| Crystal | Space group | Method | Remark | Result | measured |
|---|---|---|---|---|---|
| Co2NiV | R-3m | r2SCAN, Reuss's bound at 300 K | - | BR (300 K, r2SCAN) 194.2 GPa | - |
| Al2Ge2O7 | C2/c | r2SCAN0, of the electrons alone, at long wavelengths | - | optical birefringence 0.019; refractive index 1.665 | - |
| GaLiZn3(021) slab | Cmcm | r2SCAN | - | surface energy per unit area 0.81 J m⁻² | - |
| CaHfPt2 | P4/mmm | r2SCAN | - | D_calc 12.67 g/cc; formation energy ΔEcp relative to the most competing phases 9 meV atom⁻¹; cohesive energy (E_coh) 6.06 eV atom⁻¹; D(EF) 0.52 per eV per atom | - |
| Heusler InPd2Y | - | r2SCAN with the coupling to phonons | - | r2SCAN Sommerfeld coefficient 7.34 mJ/(mol K²) | - |
| LiHfGe2 | P4/nmm | r2SCAN | - | ΔEf -0.43 eV atom⁻¹ | - |
| IrO6Y3 | R-3 | r2SCAN | - | phonon thermal conductivity κph in the direction where it is highest, from the Boltzmann equation with r2SCAN at 300 K 9.50 W m-1 K-1 | - |
| CoMgZn | Imma | r2SCAN | - | bulk modulus B 96 GPa | - |
| Cu11O26V6 | P-1 | r2SCAN+U | without LO-TO splitting | highest phonon wavenumber at q = 0 (without LO–TO splitting) 959 cm⁻¹ | - |
| CuNaNiO4Sn | P2/m | r2SCAN with the gap of HSE06, with independent particles | - | film extinction coefficient at 248 nm 0.91; film refractive index at 248 nm 2.47 | - |
| ZnCN2 | I-42d | HSE06, without spin-orbit coupling | - | calculated absorber energy bandgap (Eg) in the photodiode 4.90 eV | - |
| AlTeY2 | Cmcm | derived from first-order quasi-harmonic phonons in HSE06 (with r2SCAN's k-mesh correction) | - | HSE06 thermoelastic relaxation strength Δ at 300 K 14.02 parts per thousand | - |
| ordered GaSb0.75As0.25 | I-42m | r2SCAN+rVV10 | - | shear modulus 37 GPa; elastic modulus (E) 93 GPa | - |
| AsAu2CuTe4 | I-42m | Ziman's formula (on r2SCAN's electron-phonon coupling, with PBEsol's spin-orbit correction) | - | (1/ρ)(dρ/dT) of the phonon-limited resistivity at 300 K in r2SCAN with any SOC correction 0.340 % per K | - |
| C2In2Nb3Ta | P3m1 | r2SCAN, from the optical spectrum | - | ħω_p (Drude) 4.27 eV | - |
| PbCl2-type CaF2(001) slab | - | r2SCAN | - | surface energy per unit area 0.66 J m⁻² | CaF2 (Fm-3m): surface energy 0.45 J/m² (experimental) |